According to DFT (r2SCAN), HfOs (100) in Pm3̄m, No. 221 has a workfunction of 3.33 eV.
At the r2SCAN+U+rVV10 level, CaMo₂O₄ (311) in Fd3̄m, No. 227 shows an E_surf of 1.70 J/m².
At the RPBE level, the (312) surface of Ni2B in I4/mcm (no spin) shows an E_surf of 2.00 J/m².
At the r2SCAN+rVV10 level, a neutral missing Te atom (V_Te) in HgSe₂Te in C2/m, No. 12 shows a ΔM_tot per vacancy of 0.00 μB.
According to DFT (r2SCAN), F₁₃Hf₂Na₅ in C2/m, No. 12 has a volumetric mass density of 4.55 g cm⁻³, a ΔE vs. competing phases of -14 meV atom⁻¹ and an atomisation energy per atom of 5.08 eV/atom.
At the r2SCAN+rVV10 level, BaS₂Sn in P2₁/c, No. 14 shows an incompressibility of 33 GPa.
According to DFT (r2SCAN), Cu₄GdHg (211) in F4̄3m, No. 216 has an E_surf of 1.49 J/m².
According to RPA, on RPBE's structures, Cu₂NiZn (111) in P4/mmm, No. 123 (sites: 1) (remark: relaxed again to a volume 8% larger than its try's) has a H adsorption energy (RPA) of -0.59 eV.